Computed values

Q: What does r2SCAN on r2SCAN+rVV10 geometries give for a surface Si atom (bonded to H and 2 Si, and to C of the adsorbate; 0.1 Å above the adsorbate-free surface's top heavy atom; one of 2 alike) beside reacted 3-hexyne (inserted into a surface Si-Si bond) on 2×1-reconstructed Si(100) slab with both atoms of every dimer singly H-terminated (adsorption density 0.85 nm⁻²) (remark: other products may be lower)?
A: The ground-state QTAIM charge of Si is 1.29 e and the q_Bader(Si) with the core hole (hole charge included) is 0.03 e.

Task: estimate the r²SCAN result for a carbon-for-oxygen substitution next to a germanium-for-silicon substitution in quartz (silicon dioxide) (space group P3_221, No. 154) (defect charge of -2).
Answer: net atomic charge from Bader analysis for one Si atom 0.9 Å from the center of the defect 3.15 e, net atomic charge from Bader analysis for one O atom 1.8 Å from the center of the defect -1.64 e, net atomic charge from Bader analysis for one O atom 2.1 Å from the center of the defect -1.63 e, net atomic charge from Bader analysis for one O atom 2.3 Å from the center of the defect -1.63 e, net atomic charge from Bader analysis for one Si atom 2.7 Å from the center of the defect 3.14 e and net atomic charge from Bader analysis for one O atom 2.8 Å from the center of the defect -1.50 e

Q: What does r²SCAN give for a carbon-for-nitrogen substitution next to a carbon-for-silicon substitution in beta-silicon nitride (space group P6_3/m, No. 176) (charge -1, on the N site with 3 Si at 1.73 to 1.74 Å, atom: Si with 3 N at 1.73 to 1.75 Å and 1 C at 1.81 Å, 1.8 Å from the defect)?
A: The Si Bader charge q (ground state) is 3.01 e and the change in Si Bader charge relative to the perfect crystal is -0.07 e.